Calculated properties

| formula | symmetry | functional | result |
|---|---|---|---|
| rhombohedral Hf3TiN4 | R-3m | PBEsol+DMFT at 600 K, paramagnetic | mass enhancement by DMFT 1.10; electronic heat capacity coefficient γ by DMFT, per formula unit 6.8 mJ/(mol K²); instantaneous local moment by DMFT 1.436 μB; lasting local moment by DMFT 0.11 μB; paramagnet's gap by DMFT 0.0 eV |
| monoclinic CaNb3O8 | Cm | PBEsol+DMFT at 600 K, paramagnetic | mass enhancement by DMFT 1.67; electronic heat capacity coefficient γ by DMFT, per formula unit 29.2 mJ/(mol K²); instantaneous local moment by DMFT 1.452 μB; lasting local moment by DMFT 0.48 μB |
| ScTi5N6 | C2/m | r2SCAN+DMFT at 600 K, paramagnetic | mass enhancement by DMFT 1.18; electronic heat capacity coefficient γ by DMFT, per formula unit 11.6 mJ/(mol K²); instantaneous local moment by DMFT 1.414 μB; lasting local moment by DMFT 0.08 μB; paramagnet's gap by DMFT 0.0 eV |
| tetragonal Ba3Ir2O7 | I4/mmm | r2SCAN+DMFT at 600 K, paramagnetic | mass enhancement by DMFT 1.38; electronic heat capacity coefficient γ by DMFT, per formula unit 22.9 mJ/(mol K²); instantaneous local moment by DMFT 1.304 μB; lasting local moment by DMFT 0.30 μB; paramagnet's gap by DMFT 0.0 eV |